Cs2MoOBr5 [I4mm] (ε_biax = -1.5% in the (001) plane) was studied in HSE06, where its theoretical band gap equals 2.4 eV.

Cs2AgAs [Cmcm] (ε_biax = +3% in the (001) plane) was studied in r2SCAN+D4, where its theoretical band gap equals 1.3 eV.

Within PBEsol, ZnHf4InC2 [P-6m2] is found to have a theoretical band gap of 0.0 eV.

Within HSE06, LaPtNiZn [R3m] is found to have a theoretical band gap of 0.0 eV.